{"compound": "VTi2MoSi8 (vanadium titanium molybdenum silicide)", "space_group": "P4/mmm, #123", "method": "PBE", "density of states N(E) averaged over approximately EF ± 0.4 eV [states/eV per atom]": 0.424}